Calculated properties

the indium gallium aluminum nitride InGaAlN₃ [P3m1] was studied in GGA-PBE, where its directional harmonic mean hole mass ⟨1/mh*⟩⁻¹ equals 0.713 m₀, its shear modulus (VRH average) equals 119.0 GPa, its Young's modulus E in the Hill approximation equals 298.1 GPa, its C11 equals 391.6 GPa and its C12 equals 128.6 GPa.
Within SCAN, SrCO₃ [Pnma] is found to have a directional harmonic mean hole mass ⟨1/mh*⟩⁻¹ of 2.597 m₀.
A nanosheet of indium aluminum oxide InAlO₃ was studied in PBEsol+SOC, where its directional harmonic mean hole mass ⟨1/mh*⟩⁻¹ equals 5.018 m₀.
Within GGA-PBEsol, Li₂SbNbO₆ [R3] (remark: doubtful) is found to have a directional harmonic mean hole mass ⟨1/mh*⟩⁻¹ of 2.071 m₀.